Simulation summary

rhombohedral Li9Mn4Ti3O16 (No. 146) was studied in DFT (r2SCAN), where its largest local moment equals 3.80 Bohr magnetons, its spontaneous magnetization equals 0.70 T and its E(lowest non-FM order) − E(FM) equals 56 meV per magnetic atom. Within r2SCAN+U, monoclinic Mg4Ni2PtO8 (No. 12) is found to have an E_form of -2.11 eV atom⁻¹. Within r2SCAN+rVV10, Li3Ni2Mn3O8 (R-3m) is found to have a computed minimum direct band gap of 0.54 eV. Cu3Au-type Ni3Pt was studied in DFT (r2SCAN), where its net magnetic moment μ equals 0.71 Bohr magnetons per atom. Experimentally, it has a saturation moment per atom of 0.38 μB (Cu3Au type (L1_2), ordered, annealed, ordered; extrapolated to 0 K).